| crystal | symmetry | functional | result |
|---|---|---|---|
| BaMg3La2 | P4/mmm | DFT-r2SCAN | crystallographic density Dx 3.901 g cm⁻³; nearest-neighbor distance averaged over all atoms 3.508 Å; lattice parameter along the a axis 4.075 Å; cell length c 12.51 Å; mean bond length between the Ba site and its 14 nearest neighbours 3.945 Å |
| CaInGeH | P3m1 | DFT-r2SCAN | crystallographic density Dx 4.663 g cm⁻³; nearest-neighbor distance averaged over all atoms 2.245 Å; lattice parameter along the a axis 4.336 Å; cell length c 4.998 Å; mean distance between the In site and its first-shell neighbors 1.902 Å |
| Sr2Ni2Si5Ge | Amm2 | DFT-r2SCAN | crystallographic density Dx 4.843 g cm⁻³; nearest-neighbor distance averaged over all atoms 2.491 Å; lattice parameter along the a axis 5.924 Å; unit cell dimension b 5.933 Å; cell length c 9.865 Å; average distance between Si and its 4 nearest neighbours 2.469 Å |
| SrZnGa2Sn | Imm2 | DFT-PBEsol | crystallographic density Dx 6.151 g cm⁻³; nearest-neighbor distance averaged over all atoms 2.727 Å; lattice parameter along the a axis 4.457 Å; unit cell dimension b 4.536 Å; cell length c 10.98 Å; mean bond length between the Zn site and its 5 nearest neighbours 2.636 Å |
| LaCoAl6 | P4/mmm | DFT-r2SCAN | crystallographic density Dx 4.043 g cm⁻³; nearest-neighbor distance averaged over all atoms 2.574 Å; lattice parameter along the a axis 4.206 Å; cell length c 8.353 Å; mean bond length between the Co site and its 8 nearest neighbours 2.469 Å |
| Y4Te3Se2S2 | C2 | DFT-r2SCAN | crystallographic density Dx 4.990 g cm⁻³; nearest-neighbor distance averaged over all atoms 2.788 Å; lattice parameter along the a axis 6.890 Å; unit cell dimension b 13.94 Å; cell length c 6.879 Å; β (conventional cell) 104.6 degrees |
| Zr3HfN2 | Amm2 | DFT-r2SCAN | crystallographic density Dx 8.335 g cm⁻³; nearest-neighbor distance averaged over all atoms 2.249 Å; lattice parameter along the a axis 3.290 Å; unit cell dimension b 7.661 Å; cell length c 7.592 Å; mean bond length between the Hf site and its 3 nearest neighbours 2.232 Å |
| wolframite-type gallium niobate | - | DFT-r2SCAN | crystallographic density Dx 5.895 g cm⁻³; nearest-neighbor distance averaged over all atoms 1.920 Å; lattice parameter along the a axis 4.616 Å; unit cell dimension b 5.581 Å; cell length c 4.957 Å; β (conventional cell) 90.86 degrees |
| Ca2P | I41/amd | DFT-r2SCAN | crystallographic density Dx 1.814 g cm⁻³; nearest-neighbor distance averaged over all atoms 2.837 Å; lattice parameter along the a axis 5.656 Å; cell length c 12.72 Å; mean bond length between the Ca site and its 3 nearest neighbours 2.845 Å |
| LSO (Lu2SiO5) | C2/c | DFT-HSE06 | crystallographic density Dx 8.532 g cm⁻³; nearest-neighbor distance averaged over all atoms 1.878 Å; lattice parameter along the a axis 11.08 Å; unit cell dimension b 4.980 Å; cell length c 6.910 Å; β (conventional cell) 110.7 degrees |
| MgZn3Hg2S5Se | Cm | DFT-r2SCAN | crystallographic density Dx 5.283 g cm⁻³; nearest-neighbor distance averaged over all atoms 2.406 Å; lattice parameter along the a axis 17.57 Å; unit cell dimension b 3.969 Å; cell length c 7.981 Å; β (conventional cell) 103.4 degrees |
| PtCuAg2 | P4mm | DFT-r2SCAN | crystallographic density Dx 12.91 g cm⁻³; nearest-neighbor distance averaged over all atoms 2.677 Å; lattice parameter along the a axis 2.836 Å; cell length c 7.586 Å; mean bond length between the Cu site and its 12 nearest neighbours 2.706 Å |